1. Hf2ZrInN (Cmcm): r2SCAN net magnetization 0.0 Bohr magnetons per atom
2. GaInBr3 (#14): r²SCAN+rVV10 net magnetization 0.0 Bohr magnetons per atom
3. oxalonitrile (C2N2) (#61): r²SCAN+rVV10 net magnetization 0.0 Bohr magnetons per atom
4. Mo2Mg4O9 (#165): r2SCAN net magnetization 0.0 Bohr magnetons per atom
5. Pt3PdCo2 (#123): r2SCAN net magnetization 0.9 Bohr magnetons per atom
6. Cd4TeSe3 (#25): HSE06 net magnetization 0.0 Bohr magnetons per atom
7. Y4Na5Si4O16F (#82): r2SCAN net magnetization 0.0 Bohr magnetons per atom
8. GaNi3Mn (#65): r2SCAN net magnetization 0.0 Bohr magnetons per atom